First-principles data

orthorhombic GaAlAsSb (No. 25), substitutional Pb impurity at the Ga site, 1 in every 8 substituted
functional: DFT-r2SCAN
substitution energy: 1.38 eV